Formula & Symmetry & Case & Theory & Surface energy per unit area [J/m²] \\
\hline
Ge(TeO3)2 & P21/c & (010) surface, ending in O over O, TeO and Ge & r²SCAN & 0.78 \\
U$_2$PtC$_2$ (001) surface & I4/mmm, No. 139 & terminated by half a layer of Pt, with U beneath & r²SCAN & 1.94 \\
ZrSi$_2$O$_6$ (100) surface & C2/c, No. 15 & terminated by 2 O, with Si and O beneath & r²SCAN & 1.03 \\
CaPdAgGe$_2$ (112) surface & I$\bar{4}$m2, No. 119 & Ge-terminated, with CaPdAg beneath & r²SCAN & 0.88 \\